First-principles data

When ordered Sr$_{0.75}$Ca$_{0.25}$S (space group P4/mmm, No. 123) is calculated with r²SCAN, the volume is 26.5 Å³ per atom.
We ran r2SCAN+D3(BJ) on TiSn2S2TeSe3 (space group Cm) and found that its volume is 25.3 Å³ per atom.
When GaAlPAs (space group P3m1) is calculated with GGA-PBEsol, the volume is 21.5 Å³ per atom.
When ordered Ba$_{0.75}$Ca$_{0.25}$Te$_{0.75}$Se$_{0.25}$ (space group Amm2, No. 38) is calculated with GGA-PBEsol, the volume is 37.7 Å³ per atom.